| compound | symmetry | functional | remark | enthalpy of formation [eV per atom] | experiment |
|---|---|---|---|---|---|
| Nb8Ag | I4/mmm, tetragonal | HSE06 hybrid DFT | - | 0.08 | - |
| Rb5AuO2Se | P4/mmm, tetragonal | MACE-MPA-0 (machine-learned potential) | - | -1.09 | - |
| CCrMo | P3m1, trigonal | PET-OMat-S (machine-learned potential) | - | -0.08 | - |
| Sr4Li3Sn | Pmm2, orthorhombic | PET-OMat-S (machine-learned potential) | - | -0.18 | - |
| Ta3W2Nb3 | Imm2, orthorhombic | r2SCAN meta-GGA | - | -0.02 | - |
| VNi5 | F-43m, cubic | AM05 | doubtful: it includes the strain energy of another functional's geometry | -0.04 | - |
| Li2CdSi | Fm-3m, cubic | DFT-LDA | - | -0.21 | - |
| Na3Ba2SrAsSb2 | Amm2 | r2SCAN meta-GGA | - | -1.05 | - |
| V3Re4Si | Pmmm, orthorhombic | r2SCAN+rVV10 | doubtful: it includes the strain energy of another functional's geometry | -0.40 | - |
| Ag2BiScSe4 | Amm2, orthorhombic | GGA-PBEsol | - | -0.53 | - |
| MoFe2Pt3 | P4/mmm, tetragonal | MACE-MPA-0 (machine-learned potential) | - | -0.27 | - |
| CaLaGaSn | Amm2 | r2SCAN+SOC | doubtful: it includes the strain energy of another functional's geometry | -0.76 | - |
| Sc6Sn2As | P-62m, hexagonal | HSE06 hybrid DFT | - | -0.79 | - |
| PdRh3Ni4As2P2 | P1, triclinic | r2SCAN meta-GGA | - | -0.53 | - |
| Co4Pd5 | I4/mmm, tetragonal | SevenNet-0 (machine-learned potential) | - | 0.08 | - |
| LaAsO4 (lanthanum arsenate) | I41/a, tetragonal | r2SCAN meta-GGA | - | -2.65 | LaAsO4 (P21/c): formation enthalpy = -1556.9 kJ/mol (298 K) |
| ScZrFeGe2 | C2/m, monoclinic | MACE-MPA-0 (machine-learned potential) | - | -0.68 | - |
| In4Bi3PS4 | Cm, monoclinic | r2SCAN meta-GGA | doubtful: it includes the strain energy of another functional's geometry | -0.41 | - |
| Ag2Rh5 | I4/mmm | r2SCAN+rVV10 | - | 0.09 | - |
| Ir4Co4Si3Ge | Pm, monoclinic | r2SCAN meta-GGA | - | -0.33 | - |
| Cd4HfSiO8 | P2/m, monoclinic | MACE-MPA-0 (machine-learned potential) | - | -1.98 | - |
| C6FI2N3O6 | C2, monoclinic | DFT-LDA | doubtful: it includes the strain energy of another functional's geometry | -0.28 | - |
| MgCoSn | P4/nmm, tetragonal | HSE06 hybrid DFT | doubtful | -0.14 | - |
| CaNi2GeSi | P4/nmm, tetragonal | GGA-PBEsol | - | -0.62 | - |